First-principles data

At the DFT-HSE06 level, Hf3SnO8 (space group P2) shows an optical dielectric constant of 4.07, a lowest optical phonon frequency at Γ of 111 cm⁻¹ and a maximum zone-center phonon frequency with LO-TO splitting of 779 cm⁻¹.